Computed values

crystal	space group	system	experimental value	functional	remark	CBM effective mass [mₑ]
wurtzite-derived Zn2PN3	-	+2.4% [100] uniaxial strain	-	hybrid DFT (HSE06)	-	0.34
Ga6PAs5	C2	+3% [100] uniaxial strain	-	GLLB-SC	-	0.05
C18H16O4S2	P21/c	at 4 GPa	-	r²SCAN+D4	doubtful	6.09
MgGeO3 (magnesium metagermanate)	P21/m	2 GPa	-	r²SCAN+D3(BJ)	-	0.38
Fr2TeCl6	Fm-3m	-	-	DFT (r2SCAN)	-	0.71
Al5GaSb5As	P1	-	-	DFT (r2SCAN)	-	0.17
TaRb2FrTe4	I-42m	-	-	DFT-PBEsol	-	0.76
C10H6Ga2F4N4	C2/m	uniaxially strained by +3% along [001], zero transverse strain	-	rVV10	-	2.46
orthorhombic bismuth(III) selenide	Pnma	+1.5% shear deformation between [010] and [001]	unstrained Bi2Se3 (R-3m): electron mass = 0.16 m_e (density-of-states, from transport, extrapolated to band edge)	DFT (r2SCAN)	-	0.30
Hf2LaNaO6	R3	-	-	DFT (r2SCAN)	-	1.15
ordered Ba0.5Ca0.5MoO4	I-4	-	-	DFT-PBEsol	doubtful	2.24
zinc metagermanate ilmenite	-	-	-	DFT-PBEsol	-	0.23